When neutral Ga_As (site 3 of 4) in orthorhombic gallium aluminum arsenide (Ga₆AlAs₇) (space group Imm2, orthorhombic) (28-atom supercell, elemental reference states) is calculated with DFT-LDA (remark: doubtful: it includes the strain energy of another functional's geometry), the defect formation energy is 1.91 eV.
We ran HISS on rhombohedral scandium telluride (Sc₂Te₃) (space group R3̄c, rhombohedral) and found that its effective mass of electrons is 0.51 m0.